Simulation summary

Q: What does HSE give for Bi2Lu5LaO6 (Cm) (remark: doubtful: the cell and its end members may not have kept one structure)?
A: The alloy formation enthalpy from the C2/m parent compounds La3BiO3 and Lu3BiO3 is 23.88 meV per atom.